Computed values

AlMe2Cl adsorbed on fluorinated monoclinic HfO2(-111), with 18.3 F per nm², undissociated, 0.76 molecules/nm² / r2SCAN+rVV10 (remark: the surface is metastable, as it has a lower form; a bond of the surface opens) / closest bonding distance of adsorbate Cl to surface Hf: 2.66 Å / closest bonding distance of adsorbate Al to surface F: 1.85 Å / largest Al-Cl bond length change, adsorbed minus free molecule: 0.198 Å